When monoclinic K5SiO4(OH) [C2/m] is calculated with r2SCAN shifted to the HSE06 gap, the long-wavelength index of refraction is 1.57, the clamped-ion dielectric permittivity ε(∞) is 2.45, the RI at 589 nm is 1.58, the birefringence in the long-wavelength limit is 0.009, the birefringence (λ = 589 nm) is 0.010 and the Abbe value is 51.
When monoclinic CaLaAgTe3 [P2_1/m] is calculated with r2SCAN+rVV10, the electron effective mass m* is 0.43 m_e.